Calculated properties

PBEsol run on BaSrTe2O8 in R-3 (remark: doubtful) finished: hole mass (harmonic mean over directions) = 3.106 m_e
PBEsol run on KNaIn2IBr3 in Pm finished: hole mass (harmonic mean over directions) = 0.879 m_e, shear modulus (Hill average) = 6.74 GPa, Young's modulus (Hill average) = 17.92 GPa, highest zone-centre vibration of the computed cell = 143.4 cm⁻¹, energy of mixing from KNaIn2I4 and KNaIn2Br4 in the P2/m structure = 1.185 meV/atom, Poisson's ratio (Hill average) = 0.329